With r²SCAN, we obtain for the 13 O atoms (those within 4 Å of the defect) at an O vacancy (charge 0; the missing O was bonded to 1 Ga and 3 Zn; nearest metals Ga at 1.6 Å, Zn at 1.8 Å, Zn at 1.8 Å, Zn at 3.1 Å and Ga at 3.4 Å) in a-InGaZnO4 model prepared by cooling at 3 K/ps (remark: not checked against measurements; a learned potential made the glass) a mean initial-state O 1s binding-energy shift (relative to the same atoms without the defect) of 0.01 eV.